Simulation summary

1. Me-amd adsorbed on Al/Ni-terminated NiAl(110) precovered with 4.3 CN per nm², 0.94 nm² cell, Me-amd: N,N'-dimethylacetamidinate: rev-vdW-DF2 (remark: this method missed its lab check on clean surfaces; the layer rearranges into a higher form than its reference, and a lower one may exist; the search may have missed a lower arrangement of the layer) formation energy (against CH4(g), NH3(g) and H2(g)) 2.93 eV, change in adsorption energy from the clean surface (positive if weaker) -0.25 eV
2. isolated C⁰–Pd⁰ atom pair, lowest-energy electronic state found: scalar-relativistic r2SCAN highest occupied orbital energy (1 Å apart) -4.34 eV, highest occupied orbital energy (1.1 Å apart) -4.54 eV, highest occupied orbital energy (1.2 Å apart) -4.73 eV, highest occupied orbital energy (1.3 Å apart) -4.89 eV, highest occupied orbital energy (1.4 Å apart) -4.99 eV, highest occupied orbital energy (1.5 Å apart) -5.05 eV
3. the W adatom on Si-terminated W5Si3-type W5Si3(110), ideal cut: RPBE (remark: not checked against measurements; its lowest form is W on Si's site plus Si adatom; uses lower magnetic states in which it wasn't relaxed; another, rearranged cut of this plane is lower) effective formation energy (against the bulk, stoichiometric crystal at 300 °C) 0.97 eV
4. gaseous IrI3, at 10 Pa with 100 Pa N₂ as the bath gas: unimolecular rate theory on PBE0-D3(BJ) (remark: the same calculation in ωB97M-V missed its lab check on main-group rates; a ground state's spin is unsure; spin-orbit coupling is treated only roughly) log10 of an upper bound on the total one-step unimolecular decomposition rate in s⁻¹ (100 °C) -10.6, log10 of an upper bound on the total one-step unimolecular decomposition rate in s⁻¹ (200 °C) -6.1, log10 of an upper bound on the total one-step unimolecular decomposition rate in s⁻¹ (300 °C) -3.2, log10 of an upper bound on the total one-step unimolecular decomposition rate in s⁻¹ (400 °C) -1.2, temperature at which an upper bound on the total one-step unimolecular decomposition rate reaches 0.01 s⁻¹ 355 °C
5. famatinite Cu₃SbS₄ in I4̄2m, #121, structure optimized with r2SCAN: PBEsol + Boltzmann transport with a constant relaxation time (remark: the same calculation in r2SCAN missed its lab check on Hall coefficients for a constant mean free path; it has a gap, or nearly one, in some functional, so may be no metal; the mean Hall coefficient's sign depends on the scattering that is assumed) ordinary weak-field Hall coefficient at 295 K (negative if electron-like) (field along a) -0.486 ×10⁻¹⁰ m³/C, ordinary weak-field Hall coefficient at 295 K (negative if electron-like) (field along c) -20.1 ×10⁻¹⁰ m³/C, ordinary weak-field Hall coefficient at 295 K (negative if electron-like) (averaged over directions) -7.04 ×10⁻¹⁰ m³/C
6. AlF₃ bulk phase in R-3c, etch reaction AlF3(s) + HCOOH(g) → AlF2(HCOO)(g) + HF(g): rev-vdW-DF2//r2SCAN+rVV10 (remark: only r2SCAN+rVV10 has a lab check's verdict) overall reaction energy per atom removed 2.57 eV
7. wurtzite CoO(0001) with 5.7 bridging OH per nm² (a model of cobalt's native oxide) versus methylated amorphous SiO2 (a model of SiOCH), with 2.8 Si-CH3 and 1.4 OH per nm², initial uptake of tricarbonyl(2,3-dimethylbutadiene)ruthenium with no inhibitor, at 10 Pa precursor: transition-state theory on optB88-vdW//r2SCAN+rVV10 (no better than guessing on published processes) (remark: r2SCAN+rVV10 missed its lab check on sticking probabilities; first steps on ideal surfaces, not a film's selectivity; one patch of a glass that a learned potential made; the limits are for a further step that takes 1 s or no time; the slab may have a lower form; this approach missed its lab check on selectivity; this method nearly closes the oxide's gap; uptake on SiOCH may be too low; uptake on oxidised Co may be too low) lower limit of log10 of the uptake rate on oxidised Co over that on SiOCH (250 °C) 0.3, lower limit of log10 of the uptake rate on oxidised Co over that on SiOCH (350 °C) 0.4, upper limit of log10 of the uptake rate on oxidised Co over that on SiOCH (250 °C) 2.2, upper limit of log10 of the uptake rate on oxidised Co over that on SiOCH (350 °C) 2.9
8. bare amorphous InGaZnO₄ substrate, Cl atom (bonded to Zn, and to In of the surface) of intact adsorbed ZnCl2, surface coverage 0.86 nm⁻²: PBEsol ΔSCF on r2SCAN+rVV10 geometries (remark: its lab check passed, but had no case like this; one small patch, and a learned potential made the glass) core-level Cl 2p3/2 binding energy (from the vacuum level of the adsorbate-free surface, calibrated to one measured line) 204.53 eV
9. slab of Si(111) whose top-layer atoms are each capped with one H, etch step (*Si)Si(OH)3 → *Si(OH) + Si(OH)2(g) (Si(OH)2 leaving), in-plane cell area of 1.15 nm²: HSE06-D3(BJ)//r2SCAN+rVV10 with a CCSD(T) cluster correction (remark: r2SCAN+rVV10 missed its lab check on desorption) reaction energy (to the separated products) 2.21 eV
10. cubic RuAl in Pm3̄m, #221, Fe-for-Ru substitution: r2SCAN meta-GGA (remark: not checked against measurements) formation energy relative to that of Fe's most stable site (extreme Ru-rich limit, where a native defect costs no energy) 1.09 eV, formation energy relative to that of Fe's most stable site (extreme Al-rich limit, where a native defect costs no energy) 0.00 eV, formation energy relative to that of Fe's most stable site (chemical potentials midway between their two extremes) 0.14 eV
11. amorphous indium zinc oxide with an atomic In:Zn ratio of 1:2, O atom (bonded to 2 In and 2 Zn; 2.38 Å from the defect) at interstitial H (charge +1; as a hydroxyl; nearest metals Zn at 2.4 Å, Zn at 2.6 Å, Zn at 2.6 Å, In at 2.7 Å and Zn at 2.8 Å): r2SCAN meta-GGA (remark: such values missed their lab check; a learned potential made the glass) quadrupole coupling C_Q of ¹⁷O 0.99 MHz, field-gradient asymmetry η 0.55
12. AsH₃ on F-terminated monoclinic ZrO₂(1̄11), 18.0 F per nm², associative (non-dissociative) adsorption at 0.75 nm⁻²: r2SCAN+rVV10 (remark: the surface is metastable, as it has a lower form; a bond of the surface opens) shortest bond from adsorbate As to surface Zr 3.10 Å, largest change in As-H bond length on adsorption -0.017 Å
13. SiOCH model surface of methylated a-SiO₂ (2.8 Si-CH₃/nm², 1.4 OH/nm²), tricarbonyl(trimethylenemethane)ruthenium adsorbed on a full inhibitor layer of HCOOH (bound by HCOOH + OH* → CHO2* + H2O; 1.4 per nm²), less one molecule per cell,, supercell area of 1.45 nm²: r2SCAN+rVV10 (remark: not checked against measurements; one patch of a glass that a learned potential made; the slab may have a lower form) molecular adsorption energy (negative if bound) -0.54 eV
14. the gas-phase dissociative ionization e⁻ + CH2FCHF → CH2FCF + H⁺ + 2 e⁻, parent molecule: 1,2-difluoroethyl radical: B2GP-PLYP-D3(BJ)//ωB97X-D3(BJ) (remark: not checked against measurements) thermochemical threshold energy at 0 K 17.46 eV
15. gas-phase reaction PH2Ph → PH2 + Ph: a collision-limit estimate on ωB97M-V//PBE0-D3(BJ) (remark: not checked against measurements; a structure keeps a stray imaginary mode) log10 of an upper bound on the high-pressure rate constant in s⁻¹ (200 °C) -20.5, log10 of an upper bound on the high-pressure rate constant in s⁻¹ (300 °C) -13.8, log10 of an upper bound on the high-pressure rate constant in s⁻¹ (400 °C) -9.0
16. clean Cu(111), surface Cu atom (bonded to 9 Cu, and to Cl and Al of the adsorbate; 0.1 Å above the adsorbate-free surface's top heavy atom) beside intact adsorbed AlMe2Cl, surface coverage 1.14 nm⁻²: r2SCAN on r2SCAN+rVV10 geometries Bader charge of Cu (ground state) 0.08 e, Bader charge of Cu (with the core hole, counting its charge) 0.59 e
17. hydroxylated α-Al₂O₃(0001) with a bridging OH density of 15.3 nm⁻², band of the O-H stretch of weakly hydrogen-bonded OH bonded to two Al (3 modes per cell) at the reacting site after the step O-H* + HfCl4 → O-HfCl3* + HCl, simulation cell of 1.4 nm²: r2SCAN+rVV10 (remark: not checked against measurements; the product may have lower forms) infrared intensity (per cell, field normal to the surface) 240 km/mol
18. amorphous indium gallium zinc oxide with an atomic ratio of In:Ga:Zn = 2:2:1, O atom (bonded to 2 In and 1 Ga at 1.81 to 2.09 Å), sample 6, generated by quenching, no defect introduced: HSE06 on r2SCAN geometries (remark: such values missed their lab check; a learned potential made the glass) quadrupole coupling C_Q of ¹⁷O 5.47 MHz
19. yttrium-doped ZrO₂ in the polar Pca2_1 phase, Y on 6.25% of cation sites with compensating V_O on 1.56% of O sites, (001) film, -3% biaxial strain, Zr₃₀Y₂O₆₃ SQS cell, homogeneous polarization switching via Pbcm with O crossing the cation planes: GGA-PBEsol (remark: the same calculation in r2SCAN+rVV10 missed its lab check; real films switch at far lower fields) intrinsic coercive field from the path's steepest slope (forward) 16.2 MV/cm, intrinsic coercive field from the path's steepest slope (backward) 15.0 MV/cm
20. one additional Mo atom in an amorphous SiO₂ network carrying one OH group per six Si atoms, charge state q = +1, electron chemical potential at midgap, average over the cells' most stable sites: r2SCAN+rVV10 on r2SCAN geometries (remark: not checked against measurements; the glass is a bond-switching model; the glass settled further in some cells) solution energy (against bulk Mo) 2.59 eV, solution energy (against a free Mo atom) -3.40 eV
21. pseudomorphic Ni on bare MgO(100), 1 monolayer: r2SCAN+rVV10 work function 4.53 eV, shortest distance from the first layer to substrate O 2.03 Å, Bader charge per atom of the first layer -0.08 e, magnitude of the top layer's Hirshfeld spin moment per atom 1.08 μB, top layer's d-band centre relative to the Fermi level -1.42 eV
22. cyclo[CH₂CH₂CH₂CH₂CH₂CH]* → cyclo[CH₂CH₂CH₂CH₂CHCH]* + H* on Ru(101̄1): harmonic transition-state theory on RPBE//rev-vdW-DF2 log10 of the forward rate constant in s⁻¹ (200 °C) 12.1, log10 of the forward rate constant in s⁻¹ (300 °C) 12.3, log10 of the forward rate constant in s⁻¹ (400 °C) 12.5, log10 of the backward rate constant in s⁻¹ (300 °C, per site at unit coverages) 5.8
23. tBuOH adsorbed on bare Ir(111), coverage 0.98 per nm², intact: vdW-DF2 (remark: the same calculation in r2SCAN+rVV10 missed its lab check) adsorption energy (negative if bound) -0.59 eV
24. the reaction Hf(NH2)I2* → HfI2* + NH2* on Hf/N-terminated HfN(100): harmonic transition-state theory on r2SCAN+rVV10//rev-vdW-DF2 (remark: the same calculation in rev-vdW-DF2 missed its lab check on barriers; the program warned about an electronic state) log10 of the backward rate constant in s⁻¹ (300 °C, per site at unit coverages) 8.6
25. F-transfer step from adsorbed SiHF to the Mo(110) surface, SiHF* → SiH* + F*: r2SCAN+rVV10//rev-vdW-DF2 (remark: not checked against measurements) reaction energy (each species adsorbed separately) 0.07 eV
26. gas-phase reaction NbO(OtBu)3 → NbO(OtBu)2 + OtBu: a collision-limit estimate on r2SCAN-D4//PBE0-D3(BJ) (remark: not checked against measurements) log10 of an upper bound on the high-pressure rate constant in s⁻¹ (200 °C) -28.7, log10 of an upper bound on the high-pressure rate constant in s⁻¹ (300 °C) -20.0, log10 of an upper bound on the high-pressure rate constant in s⁻¹ (400 °C) -13.9
27. gas-phase reaction WF6 + Si(NH2)4 → W(NH2)F5 + SiF(NH2)3, second reactant: a molecular model of an amino group; surface modeled: silicon nitride: r2SCAN-D4//ωB97X-D3(BJ) (remark: not checked against measurements; part of the path wasn't followed, so the barrier may be higher) transition-state enthalpy at 298 K (relative to the separated reactants, singlet path) 30.2 kJ/mol
28. wurtzite-type GaN with lutetium substituted on 50% of the cation sites, zero stress, one Ga₂₄Lu₂₄N₄₈ special quasirandom structure (SQS): r2SCAN+rVV10 (remark: not checked against measurements) static permittivity perpendicular to c (at fixed strain) 10.83, static permittivity along c (at fixed strain) 14.44
29. a free-standing (011) film of 8 cation layers cut from monoclinic (P21/c) HfO2, at -1.5% biaxial strain, bare: r2SCAN+rVV10 (remark: the same calculation in HSE06 missed its lab check; the k-mesh can miss a band edge) ionisation energy (from the bulk band edge, mean of both faces) 7.25 eV
30. gaseous GaMe3, name: trimethylgallium (TMGa): binary-encounter-Bethe (BEB) theory on Hartree-Fock orbitals with an ωB97M-V threshold (remark: not checked against measurements) peak total electron-impact ionization cross section 12.4 Å², electron energy at the peak of the ionization cross section 72 eV
31. bare W(110), etch step NF3(g) → F (on 1 W) + NF2 (on 1 W) (NF3 breaking its N-F bond), 1.13 nm² cell: RPBE//r2SCAN+rVV10 (remark: not checked against measurements) activation barrier (from the adsorbed state) 0.02 eV, transition-state energy (relative to the separated reactants) 0.25 eV, reverse barrier 3.49 eV, overall barrier (largest rise from any state to a later one) 0.25 eV
32. the gas-phase reaction SeCl2 + H2O → SeCl(OH) + HCl: PBE0-D3(BJ) (remark: not checked against measurements) reaction enthalpy at 298 K 38.8 kJ/mol, reaction entropy at 298 K and 1 bar 1 J/(mol K)